* adsorbate-free Ru(10-10) surface, ordered monolayer of the amine C6H7N (R-NH2 → RNH2*, R = phenyl), coverage 3.49 molecules nm⁻², 2 per surface cell: rev-vdW-DF2 (remark: this kind of calculation missed its lab check; a ring has leant over, and binds through its carbons) monolayer thickness (top atom of the uncoated surface to top atom of the molecules, excluding H) 4.1 Å
* an extra Zn atom in amorphous MgSiO3, charge +2, Fermi level at mid-gap, mean over cells' lowest sites: HSE06 on r2SCAN geometries (remark: not checked against measurements; a learned potential made the glass) insertion energy relative to an isolated Zn atom -1.97 eV
* manganese replacing ruthenium at a Σ9 (221)/[1-10] symmetrical tilt grain boundary in RuAl with the CsCl structure, boundary loaded with 3.75 solute atoms per nm²: r2SCAN + Landauer transport (remark: this method missed its lab check on pure metals' clean boundaries; what a magnetic solute adds depends strongly on the functional; may not be converged) AR_↑ 2.61 fΩ m², specific resistance, ↓ spin channel only 2.80 fΩ m²
* gaseous Mo(OH)4Cl: ωB97M-V//ωB97X-D3(BJ) spin multiplicity of the ground state 2
* ordered Hf<sub>0.5</sub>Zr<sub>0.5</sub>O<sub>2</sub> [P-1], platinum at an interstitial site (Pt<sub>i</sub>), alloy with ordered site occupancies: r2SCAN with HSE06 band edges (remark: a further charge may be stable; a lower state may be missing) max. stable charge state q 4 e, minimum stable charge state -2 e
* gas-phase reaction Sc(Me-amd)3 → Sc(CH3NC(CH2)NCH3)(Me-amd) + HMe-amd, HMe-amd: N,N'-dimethylacetamidine, Me-amd: N,N'-dimethylacetamidinate: transition-state theory on PBE0-D3(BJ) with Lindemann falloff (remark: the same calculation in ωB97M-V missed its lab check on main-group rates; the saddle lies below the separated products) decadic logarithm of the maximum rate coefficient in s⁻¹ at 300 °C in 100 Pa of N<sub>2</sub> -5.7
* 3R-MoS2 [R3m], Er on Mo's site, with the pure elements as reservoirs: r2SCAN+rVV10 with HSE06 band edges (remark: the guest's 4f shell is frozen; not checked against measurements) formation energy for E<sub>F</sub> in the middle of the band gap 0.23 eV, stable charge state q at midgap E<sub>F</sub> -1 e
* first-order saddle point on the gas-phase protolysis pathway from TaCl<sub>2</sub>F<sub>3</sub> + HCl to TaCl<sub>3</sub>F<sub>2</sub> + HF, on the singlet potential energy surface: ωB97X-D3(BJ) Ta-F distance (breaking bond) 2.08 Å, Mayer bond order of the breaking Ta–F bond 0.55, H-Cl distance (breaking bond) 1.51 Å, Mayer bond order of the breaking H–Cl bond 0.55, length of the forming Ta–Cl bond 2.58 Å, Ta–Cl Mayer bond order (forming bond) 0.54